Simulation summary

- TiF4(g) + 3 SiH3CH3(g) → TiSi2(s) + SiF4(g) + 3 H2(g) + 3 CH4(g): ωB97M-V with measured sublimation enthalpies and rev-vdW-DF2's formation energy of the solid (remark: this method missed its lab check) reaction enthalpy at 298 K -3.04 eV
- reaction 2 Ni(CH2CHCH2)Cp(g) + SiHCl3(g) + 3 H2(g) → Ni2Si(s) + 2 CpH(g) + 2 CH3CHCH2(g) + 3 HCl(g): ωB97M-V with measured sublimation enthalpies and rev-vdW-DF2's formation energy of the solid (remark: this method missed its lab check) reaction enthalpy at 298 K -2.50 eV
- the reaction NiCp2(g) + 2 SiH3Cl(g) → NiSi(s) + 2 CpH(g) + SiCl2(g) + 2 H2(g): ωB97M-V with measured sublimation enthalpies and rev-vdW-DF2's formation energy of the solid (remark: this method missed its lab check) reaction enthalpy at 298 K -0.57 eV
- reaction Mo(PhEt)2(g) + 22/3 (CH3)2NNH2(g) → Mo(s) + 22/3 CH3NCH2(g) + 22/3 HCN(g) + 26/3 CH4(g), PhEt: ethylbenzene: ωB97M(2) with measured sublimation enthalpies (remark: the same calculation in ωB97M-V missed its lab check) reaction enthalpy at 298 K 1.89 eV
- reaction Ru(PF3)5(g) + 5/2 O2(g) → Ru(s) + 5 POF3(g): ωB97M(2) with measured sublimation enthalpies (remark: the same calculation in ωB97M-V missed its lab check) reaction enthalpy at 298 K -11.95 eV
- reaction Pt(MeCp)(CH3)3(g) + SiH2I2(g) → PtSi(s) + cyclo[C(CH2)CHCHCHCH](g) + 3/2 C2H4(g) + 2 H2(g) + 2 HI(g): ωB97M(2) with measured sublimation enthalpies and rev-vdW-DF2's formation energy of the solid (remark: the same calculation in ωB97M-V missed its lab check) reaction enthalpy at 298 K 1.24 eV
- reaction 1/2 [Ta(CH3O)5]2(g) + 8 AlH3(N(CH3)3)(g) → Al3Ta(s) + 5 AlH2(CH3O)(g) + 8 N(CH3)3(g) + 7 H2(g): ωB97M(2) with measured sublimation enthalpies and rev-vdW-DF2's formation energy of the solid (remark: the same calculation in ωB97M-V missed its lab check) reaction enthalpy at 298 K 4.78 eV
- reaction 3 Rh(CH2CHCH2)(CO)2(g) + 8 SiH2I2(g) → Rh3Si4(s) + 4 SiI4(g) + 3 CH3CHCH2(g) + 6 CO(g) + 13/2 H2(g): ωB97M-V with measured sublimation enthalpies and rev-vdW-DF2's formation energy of the solid (remark: this method missed its lab check) reaction enthalpy at 298 K -6.64 eV
- reaction Rh(Me-amd)(CO)2(g) + 3 SiH2Cl2(g) → RhSi(s) + 2 SiHCl3(g) + CH3NCCH2(g) + HCN(g) + 2 CO(g) + 7/2 H2(g), Me-amd: N,N'-dimethylacetamidinate: ωB97M-V with measured sublimation enthalpies and rev-vdW-DF2's formation energy of the solid (remark: this method missed its lab check) reaction enthalpy at 298 K 1.16 eV
- reaction Ir(EtCp)(cod)(g) + 15 HCOOH(g) → Ir(s) + 30 CO(g) + 51/2 H2(g), cod: 1,5-cyclooctadiene: ωB97M(2) with measured sublimation enthalpies (remark: the same calculation in ωB97M-V missed its lab check) reaction enthalpy at 298 K 24.19 eV
- reaction Rh(acac)3(g) + 15/2 H2(g) → Rh(s) + 6 CO(g) + 9 CH4(g), acac: acetylacetonate: ωB97M(2) with measured sublimation enthalpies (remark: the same calculation in ωB97M-V missed its lab check) reaction enthalpy at 298 K -2.73 eV
- reaction Cu(acac)2(g) + 2 [Al(N(CH3)2)3]2(g) + 4 H2(g) → CuAl2(s) + 2 Al(N(CH3)2)2(acac)(g) + 8 HN(CH3)2(g), acac: acetylacetonate: ωB97M-V with measured sublimation enthalpies and rev-vdW-DF2's formation energy of the solid (remark: this method missed its lab check) reaction enthalpy at 298 K 1.55 eV
- the reaction NiCp(NO)(g) + 3 SiH2I2(g) → NiSi2(s) + SiI2(g) + 2 C2H2(g) + CO(g) + NH3(g) + 4 HI(g): ωB97M-V with measured sublimation enthalpies and rev-vdW-DF2's formation energy of the solid (remark: this method missed its lab check) reaction enthalpy at 298 K 2.96 eV
- reaction Nb(N(CH3)2)5(g) + 2 SiH3CH3(g) → NbSi2(s) + 5 CH3NCH2(g) + 9/2 H2(g) + 2 CH4(g): ωB97M-V with measured sublimation enthalpies and rev-vdW-DF2's formation energy of the solid (remark: this method missed its lab check) reaction enthalpy at 298 K 2.75 eV
- reaction CoCl2(g) + CH3OH(g) → Co(s) + HCHO(g) + 2 HCl(g): ωB97M(2) with measured sublimation enthalpies (remark: the same calculation in ωB97M-V missed its lab check) reaction enthalpy at 298 K 0.13 eV
- the reaction 6 AlH3(N(CH3)3)(g) + 1/2 [ScCl3]2(g) → Al3Sc(s) + 3 AlCl(g) + 6 N(CH3)3(g) + 9 H2(g): ωB97M(2) with measured sublimation enthalpies and rev-vdW-DF2's formation energy of the solid (remark: the same calculation in ωB97M-V missed its lab check) reaction enthalpy at 298 K 5.42 eV